At the r²SCAN level, AcCuF6 (C2/m, monoclinic) (at 2.5 gigapascals) shows a maximum phonon frequency at Γ (simulation cell) of 593.0 1/cm and a maximum local spin moment of 1.230 μ_B. According to r2SCAN+D3(BJ)-ATM, TiIn6 (Fm-3m, cubic) (lattice parameters set to ZrIn6 values) (remark: doubtful) has a magnetization M of 0.1 μB/atom. At the r2SCAN+D3(BJ) level, SrPt2Zn3 (P6/mmm, hexagonal) shows a volume per atom of 18 A^3/atom. At the r2SCAN+SOC level, dihafnium silicide (I4/mcm, tetragonal) shows a density of states within about 0.2 eV of the Fermi energy of 0.363 states/eV per atom. At the BEEF-vdW level, SrLaInSn (F-43m, cubic) shows a ΔEf of -0.5 eV per atom. At the r²SCAN level, Tl3NbO4 (Imm2, orthorhombic) (at 6 gigapascals) shows a length of lattice vector a of 5.939 Å, a b lattice parameter of 8.043 Å, a c of 6.129 Å, a volumetric mass density of 8.736 g/cm^3, a ⟨dNN⟩ of 2.047 Å and a shortest Tl–neighbor distance in the first coordination shell of 2.387 Å. According to PBEsol, beryllia (I4/m, tetragonal) ((001) plane strained biaxially by +4.5%) has an elastic strain energy of 35.01 meV/atom and an average in-plane stress (σxx + σyy)/2 (tensile > 0) of 14.79 GPa. At the HSE06 level, BaSi6N8O (Imm2, orthorhombic) (at 3 gigapascals) shows a calculated minimum direct band gap of 5.676 eV. At the MACE-MPA-0 (machine-learned potential) level, SrLa2SnO6 (R3, rhombohedral) shows an elastic stiffness coefficient c44 of 42.93 GPa, a polycrystalline Poisson's ratio ν (Hill average) of 0.313, a longitudinal sound speed in the polycrystalline material of 5.170 km/s, a S-wave velocity of the polycrystalline material of 2.698 km/s and a Debye temperature from elastic constants of 354.5 K. According to PBEsol, Al2Pd3Zn (P4/mmm, tetragonal) (lattice parameters set to Mg2Pd3Zn values) (remark: without LO-TO splitting) has a maximum zone-center phonon frequency (no LO-TO splitting) of 269 1/cm. At the PBEsol level, CaPtTe (I4_1md, tetragonal) shows a calculated band gap Eg of 0.0 eV. At the PBEsol+SOC level, CoMn3Ni4 (P4/mmm, tetragonal) (+2.4% uniaxial deformation along [110]) (remark: not the ground state) shows a magnetization M of 1.0 μB/atom.